First-principles data

- Co2Si (Pnma), randomly placed Si vacancies, 6.2 per 100 lattice sites, or 19% of the Si sites, begun with parallel moments: DFT-PBEsol (remark: not fully relaxed) typical distance from Si to the nearest Si 3.01 Å, typical distance from Si to the nearest Co 2.25 Å, typical distance from Co to the nearest Co 2.41 Å